{"compound": "α-cristobalite SiO2(101) with 4.9 single silanols per nm²", "system": "etch step (*O)3Si(OH) + HF(g) → (*O)3SiF + H2O(g) (HF replacing OH), 1.63 nm² cell", "method": "r2SCAN+rVV10", "Bader charge on the reacting Si atom in the transition state [e]": 3.37, "Bader charge on the reacting O atom in the transition state [e]": -1.43, "Bader charge on the reacting F atom in the transition state [e]": -0.80, "Bader charge on the reacting H atom in the transition state [e]": 0.69}